{"compound": "Cd₃La₄Tl", "space_group": "R-3m, #166", "method": "r2SCAN", "Fermi-level density of states g(EF) in the presence of SOC [per eV per atom]": 0.98}
{"compound": "BiInPd₄", "space_group": "C2/m, #12", "method": "r2SCAN", "volume-normalised absorption cross-section of a small spherical particle in water over 400–700 nm [μm²/μm³]": 23, "volume-normalised absorption cross-section of a small spherical particle in water over 700–1350 nm [μm²/μm³]": 4.4}
{"compound": "Co5Ir", "space_group": "Amm2", "method": "r2SCAN", "Fermi-level density of states g(EF) in the presence of SOC [per eV per atom]": 0.80, "atomisation energy per atom including spin-orbit effects [eV atom⁻¹]": 4.89}
{"compound": "BiFe₂Y₆", "space_group": "Immm, #71", "method": "r2SCAN", "Y-4d N(EF) per eV per Y atom": 0.61, "Fe-3d N(EF) per eV per Fe atom": 0.51, "Bi-6s N(EF) per eV per Bi atom": 0.022, "Bi-6p N(EF) per eV per Bi atom": 0.10}
{"compound": "Ba₂F₆Mn", "space_group": "P-3m1, #164", "method": "HSE06", "theoretical direct band gap [eV]": 5.93}
{"compound": "Cl₆Li₂ScTl", "space_group": "R-3, #148", "method": "r2SCAN+rVV10", "mean Li Bader volume [Å^3]": 3.6, "mean Tl Bader volume [Å^3]": 33.1, "mean Sc Bader volume [Å^3]": 9.5, "mean Cl Bader volume [Å^3]": 31.1}
{"compound": "ScNiB4", "space_group": "I4/mmm", "method": "r2SCAN", "volume-normalised absorption cross-section of a small spherical particle in water over 400–700 nm [μm²/μm³]": 16, "volume-normalised absorption cross-section of a small spherical particle in water over 700–1350 nm [μm²/μm³]": 5.9}
{"compound": "O₇P₂V", "space_group": "Fdd2, #43", "method": "HSE06", "theoretical bandgap [eV]": 4.24}
{"compound": "F₆PdV", "space_group": "P-1, #2", "method": "r2SCAN+U", "elastic stiffness constant C45 [GPa]": -0.2, "elastic stiffness constant C46 [GPa]": 10.7, "elastic stiffness constant C56 [GPa]": 21.8}
{"compound": "CrMn2C", "space_group": "P21/m", "method": "r2SCAN", "net magnetization [μ_B/atom]": 0.00}
{"compound": "Ba₂LaO₆W", "space_group": "P2₁/c, #14", "method": "r2SCAN+U", "theoretical direct band gap [eV]": 1.11, "theoretical SOC-corrected band gap [eV]": 0.99}
{"compound": "LaGe (lanthanum monogermanide)", "space_group": "Cmcm, #63", "method": "r2SCAN", "volume-normalised absorption cross-section of a small spherical particle in water over 400–700 nm [μm²/μm³]": 12, "volume-normalised absorption cross-section of a small spherical particle in water over 700–1350 nm [μm²/μm³]": 6.1}
{"compound": "Ge₃La₃Zn", "space_group": "Imm2, #44", "method": "r2SCAN", "remark": "metallic, and in good metals electrons carry most of the heat", "K/μ": 1.53, "longitudinal elastic wave velocity (vl) [km s⁻¹]": 4.43, "shear wave velocity [km s⁻¹]": 2.62, "Debye sound velocity vD [km s⁻¹]": 2.90, "Debye temp. [K]": 294, "glass limit of κ_lat [W/mK]": 0.62}
{"compound": "Cd2P3I", "space_group": "C2/c", "method": "r2SCAN", "elastic stiffness constant C11 [GPa]": 96.1, "elastic stiffness constant C12 [GPa]": 45.2, "elastic stiffness constant C13 [GPa]": 23.8, "elastic stiffness constant C22 [GPa]": 96.5, "elastic stiffness constant C23 [GPa]": 29.2, "elastic stiffness constant C33 [GPa]": 85.2}
{"compound": "C₃₂H₂₆N₂O₁₂", "space_group": "P-1, #2", "method": "r2SCAN+rVV10", "valence-band separation Ev1 − Ev2 [eV]": 0.14}
{"compound": "InPdZn₁₁", "space_group": "C2/m, #12", "method": "r2SCAN", "mean Pd Bader volume [Å^3]": 18.1, "mean Zn Bader volume [Å^3]": 14.7, "mean In Bader volume [Å^3]": 22.1}
{"compound": "Ir₂Nd₅", "space_group": "C2/c, #15", "method": "r2SCAN", "shear modulus of elasticity [GPa]": 19.1, "Young modulus [GPa]": 51.6, "Poisson's ratio ν": 0.35, "density ρ [g cm⁻³]": 9.06, "B [GPa]": 57.9, "universal anisotropy index A^U": 0.90}
{"compound": "Br₄Cl₃Rb₃Sn₂", "space_group": "Imm2, #44", "method": "r2SCAN + spin-orbit coupling", "valence-band spin-splitting energy [meV]": 9, "valence-band spin-splitting coefficient α [eV Å]": 0.39, "spin splitting of the conduction band [meV]": 37, "linear spin-splitting coefficient of the conduction band [eV Å]": 0.79}
{"compound": "Cl₆GePbTl₂", "space_group": "C2/m, #12", "method": "r2SCAN+rVV10", "ΔE_hull [meV per atom]": 65, "cohesive energy (E_coh) [eV atom⁻¹]": 3.15, "density ρ [g cm⁻³]": 5.04, "spin-orbit-corrected formation energy per atom [eV atom⁻¹]": -1.105}
{"compound": "Ca3Au2Zn2As4", "space_group": "P-3m1", "method": "r2SCAN", "closest Au–As contact distance [Å]": 2.50, "closest Zn–As contact distance [Å]": 2.56, "closest Ca–As contact distance [Å]": 3.06}
{"compound": "C₁₄H₁₀Cl₂Fe₂O₄Si", "space_group": "C2/c, #15", "method": "r2SCAN", "r2SCAN band gap without spin-orbit coupling [eV]": 3.40}
{"compound": "CaCl₂I₂K₂", "space_group": "I4/mmm, #139", "method": "r2SCAN+rVV10 shifted to the HSE06 gap", "ordinary-ray index of refraction at a wavelength of 589 nm": 1.76, "refractive index nc at 589 nm": 1.80}
{"compound": "Cs₂InSb", "space_group": "Amm2, #38", "method": "r2SCAN+rVV10", "unsigned quadrupole coupling constant (QCC) of Sb [MHz]": 73.5, "highest nuclear quadrupole resonance frequency of antimony [MHz]": 20.7}
{"compound": "Rh4Ir5", "space_group": "I4/mmm", "system": "193Ir Mössbauer spectrum", "method": "r2SCAN", "average isomer shift relative to Ir metal [mm/s]": 0.39}
{"compound": "BiCaLi", "space_group": "P-62m, #189", "method": "r2SCAN shifted to the HSE06 gap + spin-orbit coupling", "ordinary-ray index of refraction at a wavelength of 589 nm": 4.58, "refractive index nc at 589 nm": 4.30}
{"compound": "Au₂O₇Se₂", "space_group": "Pba2, #32", "method": "r2SCAN+rVV10", "electric field gradient (EFG) Vzz at selenium nuclei [×10²¹ V/m²]": -34.4, "electric field gradient asymmetry η at the selenium nucleus": 0.10}
{"compound": "AgRh₅Sc₆", "space_group": "Immm, #71", "method": "r2SCAN", "interband part of Im ε(ω) at a photon energy of 3 eV": 7.0, "interband part of Im ε(ω) at a photon energy of 5 eV": 12}
{"compound": "As₄CaRh₆", "space_group": "P-6m2, #187", "method": "r2SCAN", "Ca-3d N(EF) per eV per Ca atom": 0.17, "Rh-4d N(EF) per eV per Rh atom": 0.61, "As-4s N(EF) per eV per As atom": 0.026, "As-4p N(EF) per eV per As atom": 0.26}
{"compound": "Ir₈Y₃Zr", "space_group": "R3m, #160", "method": "r2SCAN", "shortest Ir–Ir bond length [Å]": 2.63, "closest Y–Ir contact distance [Å]": 3.07, "closest Zr–Ir contact distance [Å]": 3.08}
{"compound": "GeMg₂N₄Ti", "space_group": "Pmn2₁, #31", "method": "r2SCAN", "mean Mg Bader volume [Å^3]": 5.2, "mean Ti Bader volume [Å^3]": 8.5, "mean Ge Bader volume [Å^3]": 9.0, "mean N Bader volume [Å^3]": 17.1}
{"compound": "Au₂Li₂PuSb₂", "space_group": "R-3m, #166", "method": "r2SCAN", "Fermi-level density of states g(EF) in the presence of SOC [per eV per atom]": 0.39}
{"compound": "C₁₈H₁₄N₂O", "space_group": "C2/c, #15", "method": "r2SCAN+rVV10", "unsigned quadrupole coupling constant (QCC) of N [MHz]": 4.24, "highest nuclear quadrupole resonance frequency of nitrogen [MHz]": 3.30}